DFT results

Calculations on pyrochlore Sm2Sn2O7 (temperature: 300, grain: 20, mass of: Sm, mass: 30.0) with Boltzmann equation in the hybrid HSE06, with Sm's mass set to 30 yield an average lattice thermal conductivity at room temperature for a grain size of 20 nm (BTE, HSE06, atomic mass of one element changed) of 2.47 W/(m K).

With Boltzmann equation in the hybrid HSE06, with Lu's mass set to 45, we obtain for zircon-type LuVO4 (I4_1/amd) (temperature: 300, grain: 20, mass of: Lu, mass: 45.0) an average lattice thermal conductivity at room temperature for a grain size of 20 nm (BTE, HSE06, atomic mass of one element changed) of 4.97 W/(m K).

Calculations on MgCN2 (R-3m) (temperature: 300, grain: 20, mass of: Mg, mass: 112.4) with Boltzmann equation in the hybrid HSE06, with Mg's mass set to 112.4 yield an average lattice thermal conductivity at room temperature for a grain size of 20 nm (BTE, HSE06, atomic mass of one element changed) of 3.98 W/(m K).

With Boltzmann equation in the hybrid HSE06, with Ag's mass set to 63.5, we obtain for AgZn2GaSe4 (I-42m) (temperature: 300, grain: 20, mass of: Ag, mass: 63.5) an average lattice thermal conductivity at room temperature for a grain size of 20 nm (BTE, HSE06, atomic mass of one element changed) of 1.49 W/(m K).

Calculations on CdCN2 (R-3m) (temperature: 300, grain: 20, mass of: Cd, mass: 24.3) with Boltzmann equation in the hybrid HSE06, with Cd's mass set to 24.3 yield an average lattice thermal conductivity at room temperature for a grain size of 20 nm (BTE, HSE06, atomic mass of one element changed) of 4.68 W/(m K).